First-principles data

| crystal | symmetry | method | electronic contribution to the dielectric constant | real part of the refractive index | optical anisotropy Δn | sub-gap reflectivity R | αe [Å³ per formula unit] |
|---|---|---|---|---|---|---|---|
| CuSc2B4O10 | P21/c | hybrid DFT (HSE06) | 3.65 | 1.91 | 0.068 | 0.098 | 16.0 |